Simulation summary

According to HSE06, a disordered solid solution of Cu2ZnSi0.5Ge0.5Te4 [I-42m] has a theoretical energy gap of 0.65 eV.
According to r²SCAN, NiIrF6 [P-31c] has a theoretical energy gap of 0.43 eV.
According to r2SCAN+rVV10, CdPoI [C2/m] has a theoretical energy gap of 0.85 eV.
According to HSE06, a disordered solid solution of Cu1.125Ag1.875PS4 [Pmn21] has a theoretical energy gap of 2.31 eV.
At the r2SCAN+rVV10 level, SrPb2As2 [R-3m] shows a theoretical energy gap of 0.00 eV.
According to HSE06, a disordered solid solution of SiSSe [Ibam] has a theoretical energy gap of 3.13 eV.
According to HSE06, a disordered solid solution of Hf0.119Sn0.881O2 [P42/mnm] has a theoretical energy gap of 3.20 eV.
At the HSE06 level, a disordered solid solution of AgInSeS [I-42d] shows a theoretical energy gap of 1.20 eV.
At the r2SCAN+rVV10 level, chalcopyrite AgInSe2 [I-42d] shows a theoretical energy gap of 0.37 eV. When AgInSe2 (I-42d) is measured, the band gap is 1.24 eV (chalcopyrite, direct).
At the HSE06 level, a disordered solid solution of Cu3AsS3.583Se0.417 [I-42m] shows a theoretical energy gap of 0.60 eV.
At the r²SCAN level, BaSr3In [P21/c] shows a theoretical energy gap of 0.00 eV.
At the HSE06 level, a disordered solid solution of Ag0.625Cu0.375GaSe2 [I-42d] shows a theoretical energy gap of 1.31 eV.
According to HSE06, a random alloy of Sr3V0.5Ti1.5O7 [I4/mmm] has a theoretical energy gap of 2.49 eV.
According to r2SCAN+rVV10, Sr(SH)Cl [C2/m] has a theoretical energy gap of 4.37 eV.
At the r2SCAN+rVV10 level, Ti2TeSe3 [Pm] shows a theoretical energy gap of 0.00 eV.
According to r²SCAN, Ca6SnO8 [Fm-3m] has a theoretical energy gap of 3.89 eV.
According to HSE06, a disordered solid solution of Cr0.25Zn0.75O [P63/mmc] has a theoretical energy gap of 0.96 eV.
At the HSE06 level, a disordered solid solution of La0.267Sn0.733Te [Fm-3m] (remark: The cell didn't keep the structure that is given, since its atoms moved up to 1.9 Å from their sites, so its values are those of a distorted form) shows a theoretical energy gap of 0.65 eV.
According to r2SCAN+rVV10, Sr2FeIr [R3m] has a theoretical energy gap of 0.00 eV.
At the HSE06 level, a disordered solid solution of Zr0.364Sn0.636Se2 [P-3m1] shows a theoretical energy gap of 0.83 eV.
According to HSE06, a disordered solid solution of In0.889Ga0.111Sb [F-43m] has a theoretical energy gap of 0.38 eV.
At the HSE06 level, a disordered solid solution of CuGa0.875Al0.125Se2 [I-42d] shows a theoretical energy gap of 1.44 eV.
According to HSE06, a random alloy of Cu2CdSi0.125Ge0.875S4 [Pmn21] has a theoretical energy gap of 1.75 eV.
According to r2SCAN+rVV10, Tl2HgBr2Cl2 [C2/m] has a theoretical energy gap of 1.96 eV.